Calculated properties

The reaction N-H* + Si2H6 → N-SiH2(SiH3)* + H2 (first ligand exchange) on β-Si3N4(0001) with 6.0 NH2 and 6.0 NH per nm² (1.50 nm² cell) was studied in RPBE//r²SCAN+rVV10 (remark: not checked against measurements), where its ΔE_ads of the pre-reaction complex (negative when bound) equals 0.44 eV, its final-state energy with the by-product desorbed, referenced to the isolated reactants equals -0.11 eV, its energy of the adsorbed products relative to the separated reactants, prior to desorption equals -0.11 eV and its energy cost of releasing the product molecule from the surface into the gas phase equals 0.00 eV.

An N atom (in C8H25N4Sn; bonded to H, 2 C and Sn; donating an H bond to O) of reacted Sn(NMe2)4 (turned into C8H25N4Sn (with H from the slab, on Hf and N)) on aminated monoclinic HfO2(001), with 3.8 bridging NH2 and 3.8 bridging OH per nm² (coverage 0.95 per nm²) was studied in PBEsol ΔSCF on r²SCAN+rVV10 geometries (remark: its lab check passed, but had no case like this; the surface is metastable, as it has a lower form; other products may be lower), where its N 1s core ionization energy (relative to the vacuum level of the surface with no adsorbate, calibrated using one experimental peak) equals 404.34 eV.